Simulation summary

With GGA-PBE, we obtain for Bi2FeIrO6 (space group P4mm, No. 99) a lattice constant a of 3.925 Å, a lattice constant c of 8.759 Å, a density of 9.376 g/cm³ and a mean distance to the nearest neighbour of 2.062 Å.